Computed values

r2SCAN+rVV10 run on silicon boron oxynitride glass (B/(Si+B) = 0.2, N/(N+O) = 0.11) (remark: a learned potential made the glass) finished: density = 2.199 g/cm³, Young's modulus = 68.9 GPa, mean coordination of the cations = 3.79, mean bond length = 1.598 Å, formation energy = -2.64 eV/atom
HSE06 run on amorphous Ta44Al36La20 oxide (remark: a learned potential made the glass) finished: calculated gap with tail states = 5.09 eV
r2SCAN run on Ta0.51Ti0.32Hf0.17O2.255 glass (remark: a learned potential made the glass) finished: static dielectric constant = 20.0
r2SCAN+rVV10 run on amorphous Si71B29 oxynitride with 50% N (remark: a learned potential made the glass) finished: density = 2.498 g/cm³, Young's modulus = 131 GPa, mean coordination of the cations = 3.65, mean bond length = 1.628 Å, formation energy = -1.80 eV/atom